Simulation summary

crystal, case, method, remark, result
the reaction Mo(CH3C(CH2)(CH3)N)((CH3)3CN)* → Mo((CH3)3CN)* + CH3C(CH2)(CH3)N* on Mo(111), -, rev-vdW-DF2, this method missed its lab check, forward activation barrier from the adsorbed reactant 1.22 eV
reaction Rh(C2H4)2(Cp)* → Rh(C2H4)(Cp)* + C2H4* on Rh(111) precovered with 1.9 (Cp) per nm², 1.57 nm² of surface per periodic cell, RPBE//rev-vdW-DF2, "only an estimate, as no saddle converged; the reactant is unbound in this method, so this means little", forward activation barrier from the adsorbed reactant 0.93 eV
the reaction SiCl2N(CH3)2* → N(CH3)2* + SiCl2* on Si-terminated C49-TiSi2(021) (axes a < c < b), -, optB88-vdW//rev-vdW-DF2, "the same calculation in rev-vdW-DF2 missed its lab check; the barrier may be too low, as DFT didn't follow the whole path", forward activation barrier from the adsorbed reactant 0.38 eV
the reaction Al(Me-amd)(C2H5)2* → Al(Me-amd)(C2H5)* + C2H5* on Al/Rh-terminated RhAl(110), "Me-amd: N,N'-dimethylacetamidinate", RPBE//rev-vdW-DF2, "the reactant is unbound in this method, so this means little; the top lies below the separated reactants or products", forward activation barrier from the adsorbed reactant -0.02 eV
C2H2* dissociation to CHC* + H* over ε-TaN(10-11) with N termination, -, rev-vdW-DF2, this method missed its lab check, forward activation barrier from the adsorbed reactant 1.29 eV; apparent activation energy relative to the gas-phase reactant -2.34 eV
surface decomposition of C2H4* to CH2CH* + H* on the Si termination of TaSi2(10-12), -, rev-vdW-DF2, this method missed its lab check, forward activation barrier from the adsorbed reactant 0.71 eV; apparent activation energy relative to the gas-phase reactant -0.35 eV
nitrogen transfer from adsorbed CH2N to the Si-terminated TiSi(210) surface (b < c < a setting) to form adsorbed CH2, -, optB88-vdW//rev-vdW-DF2, the same calculation in rev-vdW-DF2 missed its lab check, forward activation barrier from the adsorbed reactant 1.56 eV
dissociation of adsorbed CHF2 into adsorbed CF2 and H on Ir(211), -, rev-vdW-DF2, this method missed its lab check; the saddle is mainly another motion than the bond's breaking, forward activation barrier from the adsorbed reactant 0.21 eV
surface reaction C2H2* → CHC* + H* on the Al-terminated γ-TiAl(110) surface, -, RPBE//rev-vdW-DF2, -, forward activation barrier from the adsorbed reactant 0.57 eV; apparent activation energy relative to the gas-phase reactant -1.31 eV
surface decomposition of CH3CHC* to CH2CHC* + H* on the Si termination of Mo3Si(110), -, optB88-vdW//rev-vdW-DF2, the same calculation in rev-vdW-DF2 missed its lab check, forward activation barrier from the adsorbed reactant 1.09 eV
the reaction Ta((CH3)3CN)(N(CH3)2)2* → Ta(N(CH3)2)2* + (CH3)3CN* on Al-terminated Al3Ta(110), -, r2SCAN+rVV10//rev-vdW-DF2, the same calculation in rev-vdW-DF2 missed its lab check; the saddle has no imaginary mode on a rigid slab, forward activation barrier from the adsorbed reactant 1.39 eV
C–H bond scission in adsorbed ethylcyclopentadienyl to give cyclo[C(CHCH3)CHCHCHCH]* + H* on Co(0001), -, optB88-vdW//rev-vdW-DF2, the same calculation in rev-vdW-DF2 missed its lab check, forward activation barrier from the adsorbed reactant 0.52 eV
surface reaction CH3NH_ads → CH3_ads + NH_ads at the Co/Si-terminated (110) surface of CoSi2, -, r2SCAN+rVV10//rev-vdW-DF2, the same calculation in rev-vdW-DF2 missed its lab check, forward activation barrier from the adsorbed reactant 2.23 eV
the reaction SiI2OCH(CH2N(CH3)2)(CH3)* → dmap* + SiI2* on Ni-terminated δ-Ni2Si(100) (axes b < a < c), dmap: 1-dimethylamino-2-propoxide, r2SCAN+rVV10//rev-vdW-DF2, "the same calculation in rev-vdW-DF2 missed its lab check; a lower path, on which other bonds change too, may exist", forward activation barrier from the adsorbed reactant 1.43 eV
bond-breaking step that turns adsorbed TiH(NH) into adsorbed Ti(NH) plus hydrogen adatom on N/Ti-terminated TiN(100), -, r2SCAN+rVV10//rev-vdW-DF2, the same calculation in rev-vdW-DF2 missed its lab check, forward activation barrier from the adsorbed reactant 1.62 eV
the reaction Al(C2H5)2F* → Al(C2H5)F* + C2H5* on Al/Co-terminated CoAl(110), -, RPBE//rev-vdW-DF2, -, forward activation barrier from the adsorbed reactant 0.05 eV; apparent activation energy relative to the gas-phase reactant -0.49 eV
the reaction Ir(Me-amd)(CO)* → Ir(CO)* + Me-amd* on Al/Ir-terminated IrAl(110), "Me-amd: N,N'-dimethylacetamidinate", optB88-vdW//rev-vdW-DF2, the same calculation in rev-vdW-DF2 missed its lab check, forward activation barrier from the adsorbed reactant 0.47 eV
decomposition of an adsorbed C6 chain to adsorbed CCCCC and a carbon adatom on the (0001) surface of ruthenium, chain-C6: a chain of bare carbon atoms, rev-vdW-DF2, this method missed its lab check, forward activation barrier from the adsorbed reactant 1.09 eV
reaction Ni(EtCp)* → Ni* + (EtCp)* on Al/Ni-terminated NiAl(110), -, RPBE//rev-vdW-DF2, -, forward activation barrier from the adsorbed reactant 2.10 eV
the reaction H2* → 2 H* on Al-terminated RuAl(100) precovered with 7.4 Al per nm², 1.07 nm² cell, r2SCAN+rVV10//rev-vdW-DF2, "the same calculation in rev-vdW-DF2 missed its lab check on clean surfaces' barriers; a stray imaginary mode, so a lower structure may lie near", forward activation barrier from the adsorbed reactant 0.79 eV
SiCl3CH3(ads) → CH3(ads) + SiCl3(ads) on hexagonal MoSi2(10-11) (Si termination), -, rev-vdW-DF2, this method missed its lab check, forward activation barrier from the adsorbed reactant 2.14 eV; apparent activation energy relative to the gas-phase reactant 1.67 eV
dissociation of adsorbed CH3CH into adsorbed CH2CH and H on W(110), -, optB88-vdW//rev-vdW-DF2, the same calculation in rev-vdW-DF2 missed its lab check, forward activation barrier from the adsorbed reactant 0.21 eV
the reaction SiH2I* → SiH2* + I* on Si-terminated IrSi(011) (axes b < a < c), -, optB88-vdW//rev-vdW-DF2, the same calculation in rev-vdW-DF2 missed its lab check, forward activation barrier from the adsorbed reactant 0.08 eV
the reaction CH3NH* → CH3* + NH* on Al-terminated θ-CuAl2(001), -, RPBE//rev-vdW-DF2, -, forward activation barrier from the adsorbed reactant 1.82 eV